RPBE run on single Cu atom adsorbed on a pseudomorphic W bilayer on Ta(110) (remark: not checked against measurements; the added element's arrangement is assumed) finished: lowest hopping diffusion barrier = 0.295 eV
RPBE run on single Cu atom adsorbed on a pseudomorphic Ni bilayer on Co(0001) (remark: not checked against measurements; the added element's arrangement is assumed) finished: lowest hopping diffusion barrier = 0.059 eV
PBEsol run on lone molybdenum adatom on monolayer WSe₂ (remark: the same calculation in r2SCAN+rVV10 missed its lab check on barriers) finished: lowest hopping diffusion barrier = 0.194 eV
RPBE run on a single Al adatom on Al(100) (remark: the same calculation in r2SCAN+rVV10 missed its lab check on barriers) finished: lowest hopping diffusion barrier = 0.574 eV, adatom–surface atom exchange barrier, Eex = 0.115 eV
PBEsol run on single W adatom on 1 ML pseudomorphic Pd/Ru(0001) (remark: not checked against measurements; functionals disagree on its spin; the added element's arrangement is assumed) finished: lowest hopping diffusion barrier = 0.249 eV, adatom–surface atom exchange barrier, Eex = 0.919 eV
r2SCAN+rVV10 run on single H atom adsorbed on W(110) (remark: this method missed its lab check on barriers) finished: lowest hopping diffusion barrier = 0.099 eV, hopping barrier in the direction with the second-lowest diffusion barrier = 0.239 eV
RPBE run on lone Mo adatom on 1.5% biaxially compressed Rh(111) (remark: not checked against measurements) finished: lowest hopping diffusion barrier = 0.394 eV
PBEsol run on single Fe atom adsorbed on Cu(111) (remark: the same calculation in r2SCAN+rVV10 missed its lab check on barriers) finished: lowest hopping diffusion barrier = 0.047 eV
r2SCAN+rVV10 run on Mo/W(2 ML)/Mo(110) with the overlayer pseudomorphic, single adatom (remark: not checked against measurements; the added element's arrangement is assumed) finished: lowest hopping diffusion barrier = 0.795 eV
PBEsol run on single Ga adatom on clean Si(100)-p(2×2) with buckled dimers (remark: the same calculation in r2SCAN+rVV10 missed its lab check on barriers; the search for paths was incomplete; a saddle lies slightly off the traced path) finished: lowest hopping diffusion barrier = 0.427 eV
PBEsol run on single Mo atom adsorbed on Ir(110) (remark: the same calculation in r2SCAN+rVV10 missed its lab check on barriers) finished: lowest hopping diffusion barrier = 0.862 eV, hopping barrier in the direction with the second-lowest diffusion barrier = 1.909 eV, adatom–surface atom exchange barrier, Eex = 0.933 eV
rev-vdW-DF2 run on single Ta atom adsorbed on clean TiN(100) (remark: the same calculation in r2SCAN+rVV10 missed its lab check on barriers; the program warned about an electronic state) finished: lowest hopping diffusion barrier = 0.337 eV
HSE06//r2SCAN+rVV10 run on a single Ge adatom on monolayer MoS2 (remark: the same calculation in r2SCAN+rVV10 missed its lab check on barriers; functionals disagree on its spin) finished: lowest hopping diffusion barrier = 0.228 eV
r2SCAN+rVV10 run on isolated Cu atom adsorbed on a bare, distorted cubic TaN(100) slab (remark: this method missed its lab check on barriers; the slab's magnetism may be an artefact; a soft, vacancy-free slab, unlike the real crystal) finished: lowest hopping diffusion barrier = 0.049 eV, hopping barrier in the direction with the second-lowest diffusion barrier = 0.294 eV
RPBE run on a single Ir adatom on Ti(0001) (remark: the same calculation in r2SCAN+rVV10 missed its lab check on barriers) finished: lowest hopping diffusion barrier = 0.293 eV
r2SCAN+rVV10 run on single In atom adsorbed on clean InP(110) (remark: this method missed its lab check on barriers) finished: lowest hopping diffusion barrier = 0.189 eV, hopping barrier in the direction with the second-lowest diffusion barrier = 0.537 eV
PBEsol run on H/β-Si₃N₄(0001) (single adatom, clean surface) (remark: the same calculation in r2SCAN+rVV10 missed its lab check on barriers; the surface is metastable, as it has a lower form) finished: lowest hopping diffusion barrier = 2.148 eV
PBEsol run on a single Au adatom on Au(111) under 1.5% of biaxial tension (remark: not checked against measurements) finished: lowest hopping diffusion barrier = 0.157 eV
RPBE run on single Mo atom adsorbed on Re(0001) (remark: the same calculation in r2SCAN+rVV10 missed its lab check on barriers) finished: lowest hopping diffusion barrier = 0.310 eV
RPBE run on single Ag adatom on a 3% biaxially stretched Ag(111) surface (remark: not checked against measurements) finished: lowest hopping diffusion barrier = 0.060 eV
HSE06//r2SCAN+rVV10 run on single Mo atom adsorbed on monolayer 1T-SnS₂ (remark: the same calculation in r2SCAN+rVV10 missed its lab check on barriers; functionals disagree on its spin) finished: lowest hopping diffusion barrier = 1.820 eV